clean Si(001)-(2×1) surface with one P substituted just below the reaction site, reaction AsH3(g) → AsH2* + H* (dissociative adsorption) at the two atoms of one dimer (bare Si and bare Si), 2.36 nm² cell | r2SCAN+rVV10 (remark: not checked against measurements; the adsorbed state is at another site) | adsorption energy before reaction (negative if bound): -1.01 eV
hcp Co (space group P63/mmc), Ni on Co's site | RPBE (remark: this method missed its lab check) | algebraically smallest eigenvalue of P$_{ij}$, the elastic dipole tensor (positive if the crystal expands): -0.1 eV | intermediate eigenvalue of the elastic dipole tensor (positive for lattice expansion): 0.1 eV | elastic dipole tensor, max. principal value (> 0 for expansion): 0.1 eV
amorphous HfO2 with 6.7 OH per nm², reaction O-H* + HfCp2Cl2 → O-Hf(C5H5)2Cl* + HCl (HfCp2Cl2 = dichlorobis(cyclopentadienyl)hafnium) at a full inhibitor layer of aniline (bound by aniline + OH* → C6H6N* + H2O; 4.2 per nm²), less one molecule per cell,, 1.19 nm² cell, gas at 10 Pa | transition-state theory on optB88-vdW//r2SCAN+rVV10 (remark: not checked against measurements; a surface atom is drawn up, over an unknown barrier; from a constrained structure, not a true saddle; one patch of a glass that a learned potential made; with estimated vibrations) | log10 of the net rate per site in s⁻¹ at 150 °C, for this reaction in the absence of competing ones: -12.1 | log10 of the net rate per site in s⁻¹ at 250 °C, for this reaction in the absence of competing ones: -9.5 | log10 of the net rate per site in s⁻¹ at 350 °C, for this reaction in the absence of competing ones: -7.8
model native oxide of Mo: a-MoO$_3$, 4.1 OH nm⁻², reaction HfCp2Cl2 → Hf(C5H5)2Cl* + Cl* (HfCp2Cl2 = dichlorobis(cyclopentadienyl)hafnium), 1.46 nm² cell | optB88-vdW//r2SCAN+rVV10 (remark: not checked against measurements; one patch of a glass that a learned potential made) | energy of the adsorbed products relative to the separated reactants: -1.47 eV
gas-phase reaction AlH2(N(CH3)2) → AlH(N(CH3)2) + H | PBE0-D3(BJ) (remark: not checked against measurements) | molar reaction enthalpy at 298 K: 338.3 kJ/mol | Δ$_r$S(298 K, 1 bar): 122 J/(mol K)
gaseous AlBr3(NHMe2)⁺, doublet, cation of: tribromo(dimethylamine)aluminium | ωB97X-D3(BJ) | θ$_{max}$(Br–Al–N): 111 °
CH$_3$C(CH$_3$)NC(CH$_3$)NC(CH$_2$)CH$_2$ adsorbed on the Cu (111) facet | rev-vdW-DF2 | net atoms-in-molecules (AIM) charge of the adsorbate: -0.24 e | Δφ on adsorption at 1.41 nm² per adsorbate: -1.41 eV | highest harmonic vibrational frequency of the adsorbate: 3108 cm-1
gas-phase Ir(C$_2$H$_4$)⁺ production via e⁻ + Ir(C$_2$H$_4$)$_2$ → Ir(C$_2$H$_4$)⁺ + C$_2$H$_4$ + 2e⁻ | B2GP-PLYP-D3(BJ)//ωB97X-D3(BJ) (remark: not checked against measurements) | E$_{th}$ (thermochemical, 0 K): 9.95 eV
β-ZrF4(-111), reaction Zr* + 4 F* + HNMe2(g) → Zr vacancy + ZrF3(NMe2)(g) + HF(g) at a top Zr atom (originally bonded to 6 F), 1.80 nm² cell | HSE06-D3(BJ)//r2SCAN+rVV10 (remark: r2SCAN+rVV10 missed its lab check on which materials etch) | net reaction energy per atom removed: 3.48 eV
gaseous TeOCl2⁺, doublet, cation of: dichlorooxotellurium | ωB97X-D3(BJ) | interatomic distance d(Te-O): 1.899 Å | Te–Cl distance (center to ligand): 2.235 Å | chlorine–tellurium–chlorine angle: 99 ° | Cl-Te-O bond angle: 98 °
cubic Ir (space group Fm$\bar{3}$m), H-O pair, with H interstitial and O substituting off-center for Ir,, 108-site supercell, 2.13 Å apart, sharing no host neighbours, H beside 2 Ir, O beside 3 Ir | RPBE on rescaled r2SCAN geometries (remark: not checked against measurements; may include binding to the vacancy beside O) | binding energy (positive for attraction): 0.694 eV
clean alpha-Al$_2$O$_3$ (0001), ordered monolayer of the alcohol C10H5F17O (R-OH → RO* + H*, R = 1H,1H,2H,2H-perfluorodecyl, H* on a surface anion), 2.04 molecules per nm², 2 per cell | r2SCAN+rVV10 on rev-vdW-DF2 geometries (remark: not checked against measurements; a surface atom has sunk, which raises the work function, and another form may be as low) | energy change per molecule on reaction of the gas with the uncoated surface (negative if energy is released): -3.16 eV
fluorinated (110)-oriented rutile SnO$_2$ with a surface fluorine concentration of 9.3 atoms nm⁻², ligand transfer F* + SiCl4 → Cl* + SiFCl3, which hands Cl to a top Sn atom (originally bonded to 5 O and 1 F), 1.29 nm² cell | transition-state theory on r2SCAN+rVV10 (remark: this method missed its lab check on barriers; sensitive to the slab's thickness) | lg(r/s⁻¹) per free surface site at 150 °C, starting from the gas at a pressure of 1 Torr: -8.3 | lg(r/s⁻¹) per free surface site at 250 °C, starting from the gas at a pressure of 1 Torr: -6.5 | lg(r/s⁻¹) per free surface site at 350 °C, starting from the gas at a pressure of 1 Torr: -5.3 | log10 of the rate coefficient in s⁻¹ for crossing the activation barrier from the adsorbed state, 150 °C: -2.0 | log10 of the rate coefficient in s⁻¹ for crossing the activation barrier from the adsorbed state, 250 °C: 0.6 | log10 of the rate coefficient in s⁻¹ for crossing the activation barrier from the adsorbed state, 350 °C: 2.4
a shorted capacitor of polar (Pca21) Hf0.5Zr0.5O2 (001) between W(110) electrodes, 8 cation planes thick, ordered alloy, bcc W strained to fit the film, abrupt single-domain model, polarization counted from cubic fluorite, with 1/6 O removed for each outermost cation at its top interface, polarized away from the top interface | TASK on r2SCAN+rVV10 geometries (remark: not checked against measurements) | electric field in the film perpendicular to the interfaces (positive in the polarisation direction): 2.2 MV/cm
PhSH adsorbed on Si(100)-(2×1), with one Cl on each dimer atom, coverage 0.85 per nm², intact | r2SCAN+rVV10 | shortest nonbonded distance from C of the adsorbed species to Cl of the substrate surface: 3.35 Å
aqueous Sc(OH)F(H$_2$O)-OSc(OH)$_2$(H$_2$O) + HF + H$_3$O⁺ reaction (Sc–O cleavage, Sc$_2$O$_3$ cluster model), 3 further explicit waters, etchant at 1 mol/L, its parts already together, a path on which the metal first binds the new group | PBE0-D3(BJ)/SMD//B3LYP-D4 (remark: this method missed its lab check; the metal has fewer neighbors than in many solids, so may react far more easily than its film; the metal may hold too few waters; ωB97M-V's barriers on metals are below measured ones; forms with a further bridge, which can be much lower, were left out) | ΔG‡ at 25 °C (maximum rise in G from the reactants or any prior minimum): 42.3 kJ/mol | per-bond log10 TST rate (rate in s⁻¹) for 1 M preassociated etchant at T = 25 °C: 5.4